DFT results

According to HSE12s, Ti substituting for Ta (site 1 of 2) in Ta3AlB8 (P6/mmm) (1 in 12) has a density of states within about 0.4 eV of the Fermi level of 0.218 states/eV per atom.
According to MACE-MPA-0 (machine-learned potential), Co2PtCu4 (P1) has a transverse speed of sound in a polycrystal of 2.372 km/s and an elastic Debye temperature of 343.1 K.
At the BLYP level, HfTa2Al2 (P4/mbm) (remark: doubtful: it includes the strain energy of another functional's geometry) shows a formation energy of -0.21 eV per atom.
According to HSE06, a neutral Ge-on-Ni antisite in Y2NiGe3 (P6/mmm) (24-atom cell, μi = μi(pure element)) (remark: doubtful: it includes the strain energy of another functional's geometry) has a formation energy of 2.17 eV.
According to HSE03, a neutral Ag vacancy defect (site 4 of 7) in PtPdAg14 (Amm2) (32-atom simulation cell) has a density of states within about 0.4 eV of the Fermi level of 0.264 states/eV per atom.
According to SG4, SrAg2Bi2 (P4/nmm) (remark: doubtful: it includes the strain energy of another functional's geometry) has a formation energy of -0.34 eV per atom.
According to HISS, the MgY2F8 (001) surface (C2/m) (12.9 Å thick film) has a theoretical smallest direct gap of 9.467 eV.
At the PBEsol level, the (010) surface of Sc2Ni2Si (C2/c) (10.0 Å film) shows a density of states within about 0.2 eV of the Fermi level of 0.736 states/eV per atom.
According to PBEsol, BeCu2I4 (I-42m) has an elastic Debye temperature of 179.7 K.
According to HLE16, the In4GaPAs4 (010) surface (Cm) (4.2 Å thick film) has an ionization energy of 6.50 eV.
According to PBEsol, a substitutional As impurity at the Si site in Nb3Si2 (P4/mbm) (site fraction 1/12) has a density of states within about 0.4 eV of the Fermi level of 0.609 states/eV per atom.
At the HSE06 level, a neutral Cu interstitial in Sn2Ge3Te5 (Cm) (40-atom cell, from the pure elements) (remark: doubtful: it includes the strain energy of another functional's geometry) shows a formation energy of 1.19 eV.
At the PBEsol level, the neutral Sc self-interstitial in BaScIrO6 (P312) (27-atom cell, μi = μi(pure element)) shows a formation energy of -7.89 eV.
According to PBEsol, the Ti2V3Si4 (010) surface (P21/c) (9.6 Å thick film) has a work function of 3.86 eV.
At the PBEsol level, the (110) surface of LaPd2Sn2 (C2/m) (13.0 Å film) shows a work function of 4.48 eV.
According to PBEsol, a substitutional Be impurity at the Al site in Pt3Al (Pm-3m) (site fraction 1/8) has a density of states within about 0.4 eV of the Fermi level of 0.613 states/eV per atom.